## MgGeO3 (Cm), Ga substituting for Ge (6-fold site), 25% Ga
BLYP+D3(BJ) results
total spin magnetic moment of the cell: 1 μ_B

## Mg2Ga3AlO8 (Imm2), neutral vacancy on the magnesium sublattice (V_Mg), cell size N_atoms = 28
PW91 results
total spin magnetic moment of the cell: 2 μ_B
maximum local spin moment: 0.368 μ_B

## WMoSe4 (P-6m2), neutral vacancy on the tungsten sublattice (V_W), cell size N_atoms = 24
DFT (PBE) results
remark: doubtful: the moment doesn't fit the electron count, so bands are partly filled on this k-mesh
total spin magnetic moment of the cell: 0.750 μ_B
maximum local spin moment: 0.136 μ_B

## α-GaN, neutral native nitrogen interstitial (N_i), cell size N_atoms = 36
DFT (r2SCAN) results
total spin magnetic moment of the cell: 1 μ_B
maximum local spin moment: 0.243 μ_B

## SnPtSe4 (Imma), Fe substituting for Pt, 1 in 4
DFT (PBE) results
remark: doubtful: the moment doesn't fit the electron count, so bands are partly filled on this k-mesh
total spin magnetic moment of the cell: 1.871 μ_B
maximum local spin moment: 1.680 μ_B

## YLuSi2O7 (C2), nitrogen atom occupying an oxygen lattice site (N_O) (site 3 of 4), with 14.3% nitrogen
DFT (PBE) results
total spin magnetic moment of the cell: 1 μ_B
maximum local spin moment: 0.490 μ_B

## Mg4S3Te (Pm), bismuth atom occupying a tellurium lattice site (Bi_Te) (site 2 of 2), site fraction 1/4
RPBE+D3 results
remark: doubtful
total spin magnetic moment of the cell: 0.332 μ_B
maximum local spin moment: 0.110 μ_B

## BiSbTe3, neutral Te-on-Sb antisite in a sheet, 20-atom cell
DFT (PBEsol) results
remark: doubtful
total spin magnetic moment of the cell: 0.333 μ_B
maximum local spin moment: 0.079 μ_B